Computed values

According to PBEsol, the point defect S_Cl in CoNa2F2Cl2 (space group C2/m) (1 in every 8 substituted) has a lattice parameter a of 11.85 angstrom, a unit-cell edge length b of 3.576 angstrom, a c-axis lattice parameter of 6.430 angstrom, an average distance from the dopant site to its 2 nearest neighbors of 2.255 angstrom and a relative change in volume per atom of -0.586 %.

According to HSE06, Nb substituting for Sc (site 1 of 3) in Sc7P3 (space group P63mc) (1 in 28) has a substitution energy of -0.02 eV.

At the r2SCAN level, AlCuTi6 (space group P-6m2) shows a DOS within ~0.4 eV of EF of 1.222 states/eV per atom.

According to PBEsol, MgCa3S2O2 (space group Cmmm) has an E_form of -2.17 eV per atom.

According to PBEsol, a (110) slab of Fe4VTi3 (space group P4/mmm) (film thickness 8.2 Å) has a workfunction of 4.58 eV.

At the MACE-MPA-0 (machine-learned potential) level, SrSbAsO6 (space group P312) shows an E_form of -2.01 eV per atom.

At the r2SCAN level, Sn substituting for Ta in L12 TaCo3 (space group Pm-3m) (1 in 8) shows a lattice parameter a of 3.608 angstrom, an average distance from the dopant site to its 12 nearest neighbors of 2.580 angstrom and a relative change in volume per atom of 0.592 %.

At the r2SCAN level, Ni3Rh (space group P63/mmc) shows a magnetic moment per atom of 0.84 μ_B/atom.

At the PBEsol level, a (100)-oriented film of Pd8Nb (slab thickness ca. 8 Å, Miller indices {110} in the underlying cubic lattice, Pt substitution at the outermost Pd positions) shows a workfunction of 5.46 eV.

At the HSE06 level, C substituting for B in NbPtB (space group Cmcm) (1 in 10) shows a DOS within ~0.4 eV of EF of 0.297 states/eV per atom.

At the HSE06 level, a (100) slab of Pt8Ge (space group I4/mmm) (film thickness 8.3 Å) shows a workfunction of 5.15 eV.

At the PBEsol level, Eu substituting for K in KTlCl2 (space group R3m) (1 in 7) shows a lattice parameter a of 4.355 angstrom, a c-axis lattice parameter of 22.96 angstrom, an average distance from the dopant site to its 6 nearest neighbors of 2.830 angstrom and a relative change in volume per atom of 0.963 %.

At the PBEsol level, Tl substituting for In in FePd6In (space group P4/mmm) (1 in 4) shows a substitution energy of 0.98 eV.

According to Stillinger-Weber (force field), Zn4CdSe4Te (space group R3m) has a mean atomic volume of 24.8 Å³ per atom.

At the PBEsol level, Ag substituting for Li in ferroelectric LiNbO3 (space group R3c) (1 in 8) shows a substitution energy of 4.13 eV.

At the r2SCAN+SOC level, a 2D sheet of BiPd5Se2 (space group I4/mmm) (3 monolayers) shows a workfunction of 4.84 eV.